monoclinic hafnium oxide (space group P21/c), interstitial Mo, charge +3, spin 1/2, about C1 symmetry, nucleus: O with 1 Mo at 2.03 Å and 3 Hf at 2.14 to 2.22 Å, 2.03 Å from the atom with the most spin / HSE06 / smallest-magnitude principal value of the ¹⁷O hyperfine tensor 2.49 MHz / ¹⁷O A-tensor eigenvalue of intermediate magnitude 5.64 MHz / largest-magnitude principal value of the ¹⁷O hyperfine tensor -12.5 MHz / A_iso^core(¹⁷O) 2.57 MHz
magnesium oxide (MgO), defect pair of interstitial H and interstitial H, charge +1, spin 1/2, about D2h symmetry, nucleus: O with 1 H at 1.11 Å and 4 Mg at 2.02 to 2.14 Å, with the most spin, mean of 2 alike / HSE06 (remark: this charge is never the stable one) / smallest-magnitude principal value of the ¹⁷O hyperfine tensor -152 MHz / ¹⁷O A-tensor eigenvalue of intermediate magnitude -152 MHz / largest-magnitude principal value of the ¹⁷O hyperfine tensor -269 MHz / A_iso^core(¹⁷O) 30.5 MHz
α-quartz silica, defect pair of an As dopant on a Si site and interstitial F, charge -1, spin 1/2, about C1 symmetry, nucleus: O with 2 Si at 1.61 to 1.63 Å, 4.24 Å from the atom with the most spin / HSE06 (remark: this charge is never the stable one) / smallest-magnitude principal value of the ¹⁷O hyperfine tensor -2.13 MHz / ¹⁷O A-tensor eigenvalue of intermediate magnitude -2.21 MHz / largest-magnitude principal value of the ¹⁷O hyperfine tensor -8.26 MHz / A_iso^core(¹⁷O) 1.53 MHz
zircon-type ZrSiO4, Si-site vacancy, charge -1, spin 1/2, about C1 symmetry, nucleus: O with 1 O at 1.31 Å and 2 Zr at 2.20 to 2.32 Å, 1.31 Å from the atom with the most spin / HSE06 (remark: the state is in doubt) / smallest-magnitude principal value of the ¹⁷O hyperfine tensor 20.2 MHz / ¹⁷O A-tensor eigenvalue of intermediate magnitude 24.7 MHz / largest-magnitude principal value of the ¹⁷O hyperfine tensor -127 MHz / A_iso^core(¹⁷O) 39.9 MHz